Simulation summary

Mo3SiGe5 (C2) was studied in r2SCAN meta-GGA, where its average distance from Si to its 10 nearest neighbors equals 2.694 Å and its average distance from Ge to its 10 nearest neighbors equals 2.709 Å.
Co8SiGe3 (Pm) was studied in DFT (PBEsol), where its average distance from Si to its 10 nearest neighbors equals 2.404 Å and its average distance from Ge to its 10 nearest neighbors equals 2.430 Å.